Computed values

A nanosheet of monoclinic As4S3Se3 (space group Cm) (2 ML) was studied in PBE+D3(BJ), where its mean NN distance equals 2.443 angstrom, its thickness d from the bottommost to the topmost atom equals 12.23 angstrom and its mean interlayer distance equals 6.547 angstrom. Within PBEsol, a (10-10)-oriented surface of L11 PtCo (space group R-3m) (thickness t = 6.2 Å) is found to have a vacuum work function of 5.4 eV. Within HSE03, CuPt-ordered GaInAs2 is found to have a calculated Eg (direct) of 0.339 eV. As measured, Ga0.5In0.5As (alloy, F-43m) has a band gap of 0.75 eV. B4N3P (space group R-3m) was studied in PBE+D3, where its effective mass of electrons equals 0.69 mₑ.